Simulation summary

| crystal | system | method | remark | result |
|---|---|---|---|---|
| amorphous SiO2 surface at a coverage of 4.1 OH per nm² | Hf atom (in Br2Hf; bonded to 2 Br, and to 2 O of the surface) of the adsorbed product of the step O-H* + O-HfBr3* → (O)2HfBr2* + HBr (earlier: HfBr4 binds at O-H and loses Br as HBr), coverage 0.69 per nm² | PBEsol ΔSCF on r²SCAN+rVV10 geometries | its lab check passed, but had no case like this; one small patch, and a learned potential made the glass; the surface is metastable, as it has a lower form; its calibration, in a metal, may not carry over; the product may have lower forms; less sure for a transition metal in a compound | Hf 4f7/2 core-level binding energy (CLBE, from the surface's pre-adsorption vacuum level, aligned to one measured peak) 22.77 eV |
| (111) surface of TiN with a full oxygen overlayer where the next nitrogen layer would lie and hydrogen on every third oxygen atom | Hf atom (bonded to 4 I, and to O of the surface) of intact adsorbed HfI4, coverage 1.08 per nm² | RPBE ΔSCF on r²SCAN+rVV10 geometries | its lab check passed, but had no case like this; an idealized termination; its calibration, in a metal, may not carry over; less sure for a transition metal in a compound | Hf 4f7/2 binding energy (referenced to the Fermi level, calibrated to one measured line) 16.42 eV |
| clean m-HfO2(-111) | surface Hf atom (bonded to 6 O, and to O of the adsorbate; 1.3 Å below the adsorbate-free surface's top heavy atom; one of 2 alike) beside intact adsorbed acetic acid, coverage 0.76 per nm² | HSE06 ΔSCF on r²SCAN+rVV10 geometries | its lab check passed, but had no case like this; its calibration, in a metal, may not carry over; at best metastable, as a reacted form is lower; less sure for a transition metal in a compound | Hf 4f7/2 core-level binding energy (CLBE, from the surface's pre-adsorption vacuum level, aligned to one measured peak) 21.59 eV |
| bare (0001) β-Si3N4 | Hf atom (bonded to 4 N, and to 3 N of the surface) of intact adsorbed Hf(NMe2)4, coverage 0.67 per nm² | HSE06 ΔSCF on r²SCAN+rVV10 geometries | its lab check passed, but had no case like this; the surface is metastable, as it has a lower form; partly dissociated, with a bond stretched by over 18%; its calibration, in a metal, may not carry over; less sure, as electrons probably drifted into a level that the hole pulls down; less sure for a transition metal in a compound | Hf 4f7/2 core-level binding energy (CLBE, from the surface's pre-adsorption vacuum level, aligned to one measured peak) 22.12 eV |
| Ru(0001), with a quarter layer of O in hcp hollows (2×2) | Hf atom (in C6H18HfN3; bonded to 3 N, and to O and 2 Ru of the surface) of the adsorbed product of the step Hf(NMe2)4 → Hf(NMe2)3* + NMe2*, coverage 0.99 per nm² | RPBE ΔSCF on r²SCAN+rVV10 geometries | its lab check passed, but had no case like this; its calibration, in a metal, may not carry over; the product may have lower forms; less sure for a transition metal in a compound | Hf 4f7/2 binding energy (referenced to the Fermi level, calibrated to one measured line) 15.00 eV |